| Crystal | Space group | System | Functional | Remark | Result |
|---|---|---|---|---|---|
| InGaZnO4 | P2/m | W on In's site, Ga and Zn ordered in rows, charge +3, on the In site with 6 O at 2.15 to 2.21 Å, atom: In with 7 O at 2.09 to 2.55 Å, 3.4 Å from the defect | HSE06 ΔSCF on r²SCAN geometries | such values missed their lab check, which had only other elements | In 3d binding energy shift with respect to the corresponding site in the pristine bulk 1.25 eV; ΔE_B(In 3d) relative to the perfect-crystal In site average 1.23 eV |
| diamond cubic Si | Fd-3m | vacancy of Si next to interstitial F, charge 0, spin 1/2, about Cs symmetry, nucleus: Si with 3 Si at 2.32 to 2.33 Å, with the most spin | HSE06 | - | ∫(ρ↑ − ρ↓) dV over the atom's Voronoi cell 0.554 electrons; site-projected net spin of s character (PAW sphere) 0.034 electrons; site-projected net spin of p character (PAW sphere) 0.196 electrons; d-projected spin magnetization within the atom's PAW sphere -0.002 electrons |
| thiospinel CuZr₂S₄ | - | r2SCAN-relaxed structure | r²SCAN + Boltzmann transport with a constant mean free path | this method missed its lab check | apparent Hall density at T = 295 K based on the magnitude of the average R_H 0.763 ×10²² cm⁻³; Hall mobility per nanometre of carrier mean free path (T = 295 K) 3.71 cm²/Vs |
| In-Ga-Zn oxide (amorphous, 2:1:2 metal atomic ratio) | - | O atom (of those within 4 Å) whose 1s level changes most at an O vacancy (charge +2) | HSE06 ΔSCF on r²SCAN geometries | not checked against measurements; a learned potential made the glass; some sites include a lasting rearrangement of the glass | 1-standard-deviation spread of the O 1s XPS chemical shift over 16 sites 0.53 eV |
| baddeleyite-type hafnium oxide | - | migration of the calcium interstitial, path: the lowest for long-range travel within one plane, charge +2 | r²SCAN | a rival form or path lies close; not checked against measurements | activation energy for migration under hydrostatic strain, volume change -1.5% 2.484 eV; activation energy for migration under hydrostatic strain, volume change +1.5% 2.159 eV; E_m at +2% biaxial (001) in-plane strain 2.188 eV; migration energy at -1% strain under uniaxial stress along [100] 2.406 eV; migration energy at +1% strain under uniaxial stress along [100] 2.264 eV |
| tetragonal (P42/nmc) HfO2 with La on 6.25% of the cation sites, Sc on 6.25% of the cation sites and compensating vacancies on 3.12% of the O sites | - | stress-free, one quasi-random Hf28La2Sc2O62 cell | r²SCAN+rVV10 | the tetragonal cell is distorted, and is tetragonal only on average | effective number of nearest neighbors of La 7.2; mean bond length at La sites 2.450 Å; effective number of nearest neighbors of Hf 6.7; mean bond length at Hf sites 2.136 Å; effective number of nearest neighbors of Sc 6.3; mean bond length at Sc sites 2.133 Å |
| low-cristobalite SiO₂ (101) facet terminated by single silanols at 4.9/nm² | - | N atom (in C4H14N3Zr; bonded to 2 C and Zr; one of 2 alike) of the adsorbed product of the step O-Zr(NMe2)3* + NH3 → O-Zr(NH2)(NMe2)2* + HNMe2 (earlier: Zr(NMe2)4 binds at O-H and loses NMe2 as HNMe2), at a coverage of 0.61/nm² | r²SCAN+rVV10 | the product may have lower forms | minimum N–C bond length 1.44 Å; longest N–C bond 1.45 Å; bonded N–Zr distance 2.03 Å; height relative to the topmost heavy atom of the surface before adsorption 2.7 Å |
| reactant-side complex (gas-phase protolysis, ScBr₃ + HI → ScBr₂I + HBr) | - | S = 0 | ωB97X-D3(BJ) | - | entropy difference ΔS vs. free reactants (298 K, 1 bar) -123.1 J/(mol K); total Hirshfeld charge of the reactant 1 fragment -0.32 e |